DFT results

r2SCAN molecular dynamics gives the recoil ejection of SiCl from the surface of H-terminated Si(111) (one H per surface Si) after addition of 0.9 HCl per nm² (surface-normal impulse toward the vacuum on all of SiCl, linked to the slab by 3 Si–Si bonds, its Si located 2.24 Å below the uppermost atom, 1.15 nm² cell at 0 K) (remark: this method missed its lab check on differences between elements' cohesive energies; the threshold for a recoil of one of its atoms alone could be quite different) a minimum recoil kinetic energy needed to escape the surface of 9.21 eV and a minimum recoil energy for ejection over the removal energy at frozen geometry of 1.46.